{"compound": "near-interface indium vacancy in the Al2O3/As-terminated In0.5Ga0.5As(001) stack", "system": "in In0.5Ga0.5As, 8.4 Å off interface 2, lower face (001) of In0.5Ga0.5As terminated by As against Al2O3, bonded to 4 As", "method": "HSE06", "remark": "one site in one model; one charge is only metastable; the defect moves or rebonds away from this site; not converged with the cell's size; this method missed its lab check", "trap energy E_T − E_V for the +2/+1 transition, with respect to the In0.5Ga0.5As valence band [eV]": -0.17, "E_C − E_t (+2/+1, In0.5Ga0.5As) [eV]": 0.69, "ε(+2/+1) − E_VBM, a-Al2O3 [eV]": 3.42, "E_C − E_t (+2/+1, a-Al2O3) [eV]": 2.02, "trap energy E_T − E_V for the +1/0 transition, with respect to the In0.5Ga0.5As valence band [eV]": 0.74, "E_C − E_t (+1/0, In0.5Ga0.5As) [eV]": -0.22}
{"compound": "As vacancy near the heterointerface of In0.5Ga0.5As grown pseudomorphically on InP(001)", "system": "0.8 Å from interface 1 on the In0.5Ga0.5As side, at a site with 1 Ga and 3 In nearest neighbours", "method": "HISS", "remark": "one site in one model; one charge is only metastable; not converged with the cell's size; the same calculation in HSE06 missed its lab check", "trap energy E_T − E_V for the -1/-2 transition, with respect to the In0.5Ga0.5As valence band [eV]": 1.34, "trap energy E_T − E_V for the -2/-3 transition, with respect to the In0.5Ga0.5As valence band [eV]": 1.42}